Calculated properties

[LDA] cubic intermetallic ZrCo5 (space group F-43m, #216): C44 = 95.95 GPa, highest spin moment of any atom = 1.627 μ_B, MCA energy (positive for easy-axis anisotropy) = 0.000 meV/atom, uniaxial magnetocrystalline anisotropy constant K_u (positive for easy axis) = 0.000 MJ/m³, orbital magnetic moment of the most magnetic element = 0.073 μ_B, VRH Poisson's ratio = 0.329
[PET-MAD-S 1.6 (machine-learned potential)] tetragonal Sc2Rb2P2S (space group I4/mmm, #139): C44 = 9.23 GPa, VRH Poisson's ratio = 0.229, longitudinal wave velocity of the polycrystalline aggregate = 4.530 km/s, isotropic aggregate V_S = 2.687 km/s, Debye temperature (elastic) = 290.7 K
[PET-OMat-S (machine-learned potential)] Ag3NbS3Se (space group R3m): C44 = 16.55 GPa, VRH Poisson's ratio = 0.284, longitudinal wave velocity of the polycrystalline aggregate = 3.038 km/s, isotropic aggregate V_S = 1.669 km/s, Debye temperature (elastic) = 181.2 K
[MACE-MPA-0 (machine-learned potential)] tetragonal AlCuLuBaO5 (space group P4mm, #99): C44 = 44.65 GPa, VRH Poisson's ratio = 0.258, longitudinal wave velocity of the polycrystalline aggregate = 5.215 km/s, isotropic aggregate V_S = 2.980 km/s, Debye temperature (elastic) = 421.7 K